DFT results

Q: What does HISS give for Ti replacing Hf in baddeleyite-type hafnium oxide (net magnetization 1 μB (q = +1), 0 μB (q = 0)) (remark: the host also self-traps holes; from an extrapolated curve; such barriers missed their lab check, and real ones can be far lower)?
A: The classical hole capture barrier at charge 0 from the configuration coordinate diagram is 0.07 eV and the Marcus barrier for hole capture in charge state 0 is 0.07 eV.

Task: estimate the HSE06 hybrid DFT result for Cd replacing Si in beta-silicon nitride (net magnetization 2 μB (q = 0), 1 μB (q = -1)) (remark: the spin is unsure; from an extrapolated curve; such barriers missed their lab check, and real ones can be far lower).
Answer: classical hole capture barrier at charge -1 from the configuration coordinate diagram 0.02 eV and Marcus barrier for hole capture in charge state -1 0.00 eV

Task: estimate the HSE06 hybrid DFT result for a defect pair of a N monovacancy and Ca replacing Ga in wurtzite gallium nitride in P63mc (net magnetization 1 μB (q = +1), 0 μB (q = 0)) (remark: from an extrapolated curve; such barriers missed their lab check, and real ones can be far lower).
Answer: classical hole capture barrier at charge 0 from the configuration coordinate diagram 0.00 eV

Task: estimate the HSE06 hybrid DFT result for Co on Si's site in diamond cubic Si in Fd-3m (net spin 2 μB at charge -1 and 3 μB at charge -2) (remark: from an extrapolated curve; such barriers missed their lab check, and real ones can be far lower).
Answer: classical hole capture barrier at charge -2 from the configuration coordinate diagram 1.44 eV